Simulation summary

formula, method, remark, reaction enthalpy at 298 K [kJ/mol]
gas-phase reaction Al(CH3CH(CH2)CH3)2(EtCp) → Al(EtCp) + CH3CH(CH3)CH2CH2CH(CH3)CH3, ωB97M-V//PBE0-D3(BJ), not checked against measurements, 34.3
gas-phase reaction GeCl4 + HI → GeCl3I + HCl, PBE0-D3(BJ)//ωB97X-D3(BJ), -, -11.2
abstraction NbBr5(g) + CH3(g) → NbBr4(g) + CH3Br(g), CCSD(T)//ωB97X-D3(BJ), the same calculation in ωB97M-V missed its lab check on transition metals' reaction enthalpies, -83.0
gas-phase reaction La(iBu)3 → LaH(iBu)2 + Me2C=CH2, ωB97M(2)//PBE0-D3(BJ), not checked against measurements, 109.6